DFT results

Task: estimate the DFT-r2SCAN result for an N vacancy near the interface of SiO2 on Si3N4 (model 2) (3-coordinated site (all Si) in amorphous SiO2, 0.4 Å away from interface 2) (remark: one site in one model; a metastable level in HSE06; the defect moves or rebonds away from this site; the same calculation in HSE06 missed its lab check).
Answer: transition level above valence band of amorphous Si3N4 (0/-1) 1.32 eV